DFT results

Calculations on Ag0.17As0.33S0.5 glass with r²SCAN+rVV10 (remark: a learned potential made the glass; this method failed its lab check; its conductivities tend to be low) yield a harmonic Allen-Feldman heat conductivity at 300 K of 0.210 W/mK and a thermal diffusivity (300 K) of 0.127 mm²/s.

With r²SCAN+rVV10, we obtain for AlSiOxNy glass (Al:Si = 76:24, O:N = 63:37) (remark: a learned potential made the glass) a density of 3.062 g cm⁻³, a Young's modulus of 183.270 GPa, an avg. CN of cations of 4.283, an average bond length of 1.809 angstrom and a formation energy of -2.403 eV atom⁻¹.